First-principles data

NaRbO6 (space group I222, #23) by PBE+D3(BJ) (remark: doubtful: it includes the strain energy of another functional's geometry) => mixing energy relative to NaO3 and RbO3 in the I4/mcm structure 9.574 meV atom⁻¹